[DFT-r2SCAN] Al2 Cu1 S4 [Fd-3m, cubic]: imaginary part of the interband dielectric function at 3 eV = 0.42, imaginary part of the interband dielectric function at 5 eV = 2.1
[r2SCAN+rVV10] La2 P1 Si1 [Cmcm, orthorhombic]: imaginary part of the interband dielectric function at 3 eV = 11, imaginary part of the interband dielectric function at 5 eV = 7.1
[r2SCAN+rVV10] Ga1 Hf2 Te1 [Cmcm, orthorhombic]: imaginary part of the interband dielectric function at 3 eV = 11, imaginary part of the interband dielectric function at 5 eV = 9.7
[r2SCAN+rVV10] Au2 Se3 Te1 Y6 [C2/m, monoclinic]: imaginary part of the interband dielectric function at 3 eV = 4.5, imaginary part of the interband dielectric function at 5 eV = 8.0
[DFT-r2SCAN] Pd2 Rh1 Zr3 [Cmmm, orthorhombic]: imaginary part of the interband dielectric function at 0.5 eV = 97, imaginary part of the interband dielectric function at 0.75 eV = 56, imaginary part of the interband dielectric function at 1 eV = 36, imaginary part of the interband dielectric function at 1.25 eV = 25, imaginary part of the interband dielectric function at 1.5 eV = 19, imaginary part of the interband dielectric function at 2 eV = 11
[DFT-r2SCAN] LaIr2B2 [Fddd]: imaginary part of the interband dielectric function at 3 eV = 19, imaginary part of the interband dielectric function at 5 eV = 9.8
[DFT-r2SCAN] Mo6 Nb2 V3 [C2/m, monoclinic]: imaginary part of the interband dielectric function at 0.5 eV = 104, imaginary part of the interband dielectric function at 0.75 eV = 61, imaginary part of the interband dielectric function at 1 eV = 44, imaginary part of the interband dielectric function at 1.25 eV = 38, imaginary part of the interband dielectric function at 1.5 eV = 32, imaginary part of the interband dielectric function at 2 eV = 28
[DFT-r2SCAN] Ge3 La2 Pd4 Zn1 [P-4m2, tetragonal]: imaginary part of the interband dielectric function at 0.5 eV = 89, imaginary part of the interband dielectric function at 0.75 eV = 46, imaginary part of the interband dielectric function at 1 eV = 24, imaginary part of the interband dielectric function at 1.25 eV = 19, imaginary part of the interband dielectric function at 1.5 eV = 17, imaginary part of the interband dielectric function at 2 eV = 13
[DFT-r2SCAN] Zr2IrSi2 [Immm]: imaginary part of the interband dielectric function at 0.5 eV = 45, imaginary part of the interband dielectric function at 0.75 eV = 34, imaginary part of the interband dielectric function at 1 eV = 35, imaginary part of the interband dielectric function at 1.25 eV = 33, imaginary part of the interband dielectric function at 1.5 eV = 26, imaginary part of the interband dielectric function at 2 eV = 17
[r2SCAN+rVV10] Bi2 In3 La1 [C2/c, monoclinic]: imaginary part of the interband dielectric function at 3 eV = 14, imaginary part of the interband dielectric function at 5 eV = 5.1
[DFT-r2SCAN] Hf4CuC2 [Cmcm]: imaginary part of the interband dielectric function at 0.5 eV = 48, imaginary part of the interband dielectric function at 0.75 eV = 31, imaginary part of the interband dielectric function at 1 eV = 25, imaginary part of the interband dielectric function at 1.25 eV = 27, imaginary part of the interband dielectric function at 1.5 eV = 21, imaginary part of the interband dielectric function at 2 eV = 12
[DFT-r2SCAN] In7 Pd5 Sr1 [Imm2, orthorhombic]: imaginary part of the interband dielectric function at 3 eV = 10, imaginary part of the interband dielectric function at 5 eV = 6.1
[DFT-r2SCAN] Ni3Zn2Ga [P-3m1]: imaginary part of the interband dielectric function at 0.5 eV = 25, imaginary part of the interband dielectric function at 0.75 eV = 9.8, imaginary part of the interband dielectric function at 1 eV = 9.6, imaginary part of the interband dielectric function at 1.25 eV = 12, imaginary part of the interband dielectric function at 1.5 eV = 14, imaginary part of the interband dielectric function at 2 eV = 11
[DFT-r2SCAN] Ta2AgAl3 [P63/mmc]: imaginary part of the interband dielectric function at 0.5 eV = 45, imaginary part of the interband dielectric function at 0.75 eV = 48, imaginary part of the interband dielectric function at 1 eV = 37, imaginary part of the interband dielectric function at 1.25 eV = 28, imaginary part of the interband dielectric function at 1.5 eV = 24, imaginary part of the interband dielectric function at 2 eV = 22
[DFT-r2SCAN] TaNiAs [Pnma]: imaginary part of the interband dielectric function at 3 eV = 18, imaginary part of the interband dielectric function at 5 eV = 9.9
[DFT-r2SCAN] C1 In2 Sc6 [Fm-3m, cubic]: imaginary part of the interband dielectric function at 3 eV = 13, imaginary part of the interband dielectric function at 5 eV = 12
[DFT-r2SCAN] LaInGe [P3m1]: imaginary part of the interband dielectric function at 3 eV = 19, imaginary part of the interband dielectric function at 5 eV = 8.1
[DFT-r2SCAN] Ag1 Au4 Cu1 Zn2 [R-3m, rhombohedral]: imaginary part of the interband dielectric function at 3 eV = 8.8, imaginary part of the interband dielectric function at 5 eV = 5.0
[DFT-r2SCAN] B4 Nb1 Ta2 W1 [Amm2, orthorhombic]: imaginary part of the interband dielectric function at 3 eV = 14, imaginary part of the interband dielectric function at 5 eV = 13
[DFT-r2SCAN] Ca2Au2In [Immm]: imaginary part of the interband dielectric function at 0.5 eV = 71, imaginary part of the interband dielectric function at 0.75 eV = 63, imaginary part of the interband dielectric function at 1 eV = 52, imaginary part of the interband dielectric function at 1.25 eV = 34, imaginary part of the interband dielectric function at 1.5 eV = 21, imaginary part of the interband dielectric function at 2 eV = 7.0
[DFT-r2SCAN] Pd3Pt2Ag [P4/mmm]: imaginary part of the interband dielectric function at 3 eV = 11, imaginary part of the interband dielectric function at 5 eV = 4.4
[DFT-r2SCAN] C2 Ti1 W1 [R-3m, rhombohedral]: imaginary part of the interband dielectric function at 0.5 eV = 73, imaginary part of the interband dielectric function at 0.75 eV = 71, imaginary part of the interband dielectric function at 1 eV = 45, imaginary part of the interband dielectric function at 1.25 eV = 21, imaginary part of the interband dielectric function at 1.5 eV = 16, imaginary part of the interband dielectric function at 2 eV = 11
[DFT-r2SCAN] Al8 Hf1 Y3 [P3m1, trigonal]: imaginary part of the interband dielectric function at 0.5 eV = 73, imaginary part of the interband dielectric function at 0.75 eV = 41, imaginary part of the interband dielectric function at 1 eV = 38, imaginary part of the interband dielectric function at 1.25 eV = 29, imaginary part of the interband dielectric function at 1.5 eV = 24, imaginary part of the interband dielectric function at 2 eV = 28
[DFT-r2SCAN] Ag1 In5 Y1 [P4/mmm, tetragonal]: imaginary part of the interband dielectric function at 3 eV = 13, imaginary part of the interband dielectric function at 5 eV = 4.2
[DFT-r2SCAN] B1 Ni6 Si2 [P-62m, hexagonal]: imaginary part of the interband dielectric function at 0.5 eV = 31, imaginary part of the interband dielectric function at 0.75 eV = 27, imaginary part of the interband dielectric function at 1 eV = 23, imaginary part of the interband dielectric function at 1.25 eV = 21, imaginary part of the interband dielectric function at 1.5 eV = 20, imaginary part of the interband dielectric function at 2 eV = 21
[DFT-r2SCAN] Ni1 P2 Rh1 Sr1 [I-4m2, tetragonal]: imaginary part of the interband dielectric function at 3 eV = 7.7, imaginary part of the interband dielectric function at 5 eV = 6.1
[DFT-r2SCAN] Al8 Cu4 Sr1 [I4/mmm, tetragonal]: imaginary part of the interband dielectric function at 3 eV = 18, imaginary part of the interband dielectric function at 5 eV = 5.7
[DFT-r2SCAN] NbMnFe4 [F-43m]: imaginary part of the interband dielectric function at 0.5 eV = 30, imaginary part of the interband dielectric function at 0.75 eV = 49, imaginary part of the interband dielectric function at 1 eV = 56, imaginary part of the interband dielectric function at 1.25 eV = 44, imaginary part of the interband dielectric function at 1.5 eV = 35, imaginary part of the interband dielectric function at 2 eV = 34
[DFT-r2SCAN] Cd2 Pb1 Th1 [P4/mmm, tetragonal]: imaginary part of the interband dielectric function at 0.5 eV = 70, imaginary part of the interband dielectric function at 0.75 eV = 52, imaginary part of the interband dielectric function at 1 eV = 35, imaginary part of the interband dielectric function at 1.25 eV = 31, imaginary part of the interband dielectric function at 1.5 eV = 25, imaginary part of the interband dielectric function at 2 eV = 13
[DFT-r2SCAN] Pt3GeSi2 [P21/m]: imaginary part of the interband dielectric function at 0.5 eV = 67, imaginary part of the interband dielectric function at 0.75 eV = 40, imaginary part of the interband dielectric function at 1 eV = 28, imaginary part of the interband dielectric function at 1.25 eV = 20, imaginary part of the interband dielectric function at 1.5 eV = 18, imaginary part of the interband dielectric function at 2 eV = 16
[DFT-r2SCAN] Ag1 Au1 La4 N1 [Cmcm, orthorhombic]: imaginary part of the interband dielectric function at 0.5 eV = 43, imaginary part of the interband dielectric function at 0.75 eV = 25, imaginary part of the interband dielectric function at 1 eV = 24, imaginary part of the interband dielectric function at 1.25 eV = 18, imaginary part of the interband dielectric function at 1.5 eV = 15, imaginary part of the interband dielectric function at 2 eV = 15
[DFT-r2SCAN] Ba2 Ca6 Ir1 [Fm-3m, cubic]: imaginary part of the interband dielectric function at 3 eV = 4.2, imaginary part of the interband dielectric function at 5 eV = 2.9